First-principles data

crystal & case & method & remark & core-level Si 2p3/2 binding-energy shift (relative to Si bonded to 4 H in gaseous SiH4, after adding the adsorbate-free surface's work function) [eV] \\
\hline
pristine W(110) & Si atom (in SiH; bonded to H, and to 4 W of the surface) of the adsorbed product of the step SiH2* → SiH* + H* (earlier: SiH4 dissociates at its bond to H, then the fragment gives H to the face), adsorbate coverage of 0.88 per nm² & RPBE ΔSCF on r2SCAN+rVV10 geometries & not checked against measurements; the product may have lower forms & -3.69 \\